Calculated properties

1. Cu2SnTaTe5 [P2]: r²SCAN+rVV10 crystal density 6.85 g/cc, E_compound − E_competing phases 47 meV per atom, cohesion energy 3.87 eV/atom, electronic density of states at the Fermi level N(EF) 0.18 per eV per atom
2. SiP2O7 [C2/c]: DFT (r2SCAN) modulus of rigidity 105 GPa, E-modulus 260 GPa
3. Sc2Au4ZnAl [P-3m1], (11-20)-oriented surface: DFT (r2SCAN) surface energy 1.42 J/m2
4. MoGa2B [Cmcm]: DFT (r2SCAN) formation energy 0.16 eV/atom
5. Cs3CaInSn3 [Pnma]: DFT (r2SCAN) crystal density 3.80 g/cc, E_compound − E_competing phases 80 meV per atom, cohesion energy 2.42 eV/atom
6. Mn2Ni2H [Cmce]: DFT (r2SCAN) formation energy -0.20 eV/atom
7. BaGa5Si3 [P21/m]: DFT (r2SCAN) formation energy -0.24 eV/atom
8. CaSiO3-walstromite: DFT (r2SCAN) crystal density 3.08 g/cc, E_compound − E_competing phases 14 meV per atom, cohesion energy 6.32 eV/atom [lab value: density 2.84 g/cm³ (wollastonite, triclinic)]
9. Lu2Zn2O5 [Pca21]: DFT (r2SCAN) formation energy -2.81 eV/atom
10. BiSnCl5 [C2]: r²SCAN+rVV10 formation energy -1.22 eV/atom
11. La2CuTiO6 [I-4m2]: hybrid DFT (HSE06) net magnetization 0.00 μ_B/atom
12. CuFeO2 [P41212], transition: Néel: HSE06 fit to orders mean-field Néel temperature T_N from HSE06 energy mapping 893 K, θCW (HSE06, fit to magnetic configurations) -916 K, magnon bandwidth from HSE06 energy mapping 94 meV, spin-wave velocity vsw from exchange constants fitted to magnetic orders in HSE06 27.1 km s⁻¹
13. La3V4O12 [P42/mmc]: DFT (r2SCAN) calculated band gap 0.00 eV
14. IrVO3 [P-31m]: r²SCAN+U formation energy -1.70 eV/atom
15. V8MoGe [P2/m], (012)-oriented surface: DFT (r2SCAN) surface energy 2.59 J/m2
16. CsBPO4F [P3]: HSEsol volume 15.3 A^3/atom
17. Mn4N3 [P4/nmm]: DFT (r2SCAN) largest atom-resolved magnetic moment 3.41 μ_B, Js 0.00 T, magnitude of the spin polarisation of the Fermi-level density of states 0.00 %, E(lowest non-FM order) − E(FM) -218 meV per magnetic atom
18. MoMnC [P21/c], double counting: fixed, bands: pbesol, kelvin: 600: PBEsol+DMFT at 600 K with a fixed double counting, paramagnetic charge gap of the paramagnetic DMFT solution 0.0 eV, maximum single-axis long-lived local moment of the paramagnetic phase from DMFT 2.23 μ_B, max. local √⟨m_z²⟩ (DMFT) 2.84 μ_B
19. monoclinic ZrO2 [P21/c]: DFT (r2SCAN) net magnetization 0.00 μ_B/atom
20. TiFe2Ga4 [I4/mmm]: DFT (r2SCAN) net magnetization 0.87 μ_B/atom
21. Li2CaPaF8 [I-4]: r²SCAN+rVV10 modulus of rigidity 28 GPa, E-modulus 74 GPa
22. NbMnSi [Pnma]: DFT (r2SCAN) crystal density 6.90 g/cc, E_compound − E_competing phases -72 meV per atom, cohesion energy 5.39 eV/atom, electronic density of states at the Fermi level N(EF) 0.30 per eV per atom
23. ZrWS5 [Pmn21]: r²SCAN+rVV10 formation energy -1.16 eV/atom
24. Mn2WO5 [P-1]: r²SCAN+U largest atom-resolved magnetic moment 4.13 μ_B, Js 0.00 T, E(lowest non-FM order) − E(FM) -13.5 meV per magnetic atom
25. Pt2O3 [R-3m]: DFT (r2SCAN) formation energy -0.40 eV/atom
26. Ca2Cu5Co4AuGe4O24 [P222]: DFT (r2SCAN) modulus of rigidity 125 GPa, E-modulus 316 GPa
27. Sr2HfZn [Pmma]: DFT (r2SCAN) formation energy -0.13 eV/atom
28. LaMgTiN3 [Cc]: DFT (r2SCAN) formation energy -1.54 eV/atom
29. RbAgPdSe2 [P21/m]: DD-r²SCANH with spin-orbit coupling calculated band gap 0.86 eV
30. NaSrBiSe3 [C2/m]: DFT (r2SCAN) volume 28.4 A^3/atom
31. Y2NbS5 [P-3]: r²SCAN+rVV10 volume 23.3 A^3/atom
32. ZnFe3N4 [P-43m], double counting: following, bands: r2scan, kelvin: 600: r²SCAN+DMFT at 600 K, paramagnetic charge gap of the paramagnetic DMFT solution 0.0 eV, DMFT mass enhancement 1.47, γ_DMFT per f.u. 17.8 mJ/(mol K²), long-lived local magnetic moment (DMFT) 0.39 μ_B, DMFT instantaneous local magnetic moment 1.87 μ_B